Calculated properties

Sn3SbAs2 in Immm by LDA => heat of formation -0.01 eV atom⁻¹